Computed values

wurtzite ZnO with Cd on 25% of the cation sites, (0001) film at -3% biaxial strain, one quasi-random Zn36Cd12O48 cell, lowest unconstrained path found for polarization reversal in 48 formula units | DFT (LDA) (remark: not checked against measurements) | polarization reversal barrier: 71.3 meV per formula unit
porous organosilicate glass (SiCOH) with two methyl groups to three Si (modelled as Si27C18O45H54), one NO molecule, at one cell's bottleneck, centred 2.6 Å from the nearest atom of the undisturbed glass, closest contact N to H 2.72 Å | rev-vdW-DF2 on r2SCAN+rVV10 geometries (remark: not checked against measurements; the glass is a bond-switching model; the search can miss sites where the gas takes an electron or reacts; the top is approximate, as no saddle converged) | E_a for permeation (highest transition state on the easiest route through the glass vs. the free gas): -0.14 eV | bottleneck energy of the easiest diffusion path through the glass, relative to the most stable site: 0.10 eV